SrCaPd2CuGe3 [P1, #1] / vdW-DF2 (remark: doubtful: it includes the strain energy of another functional's geometry) / energy of mixing from Ca2Pd2CuGe3 and Sr2Pd2CuGe3 in the Amm2 structure: 5.421 meV/atom
ordered Sr0.5Ca1.5Pd2CuGe3 [Cm, #8] / r2SCAN+D3(BJ) (remark: doubtful: it includes the strain energy of another functional's geometry) / energy of mixing from Ca2Pd2CuGe3 and Sr2Pd2CuGe3 in the Amm2 structure: 3.193 meV/atom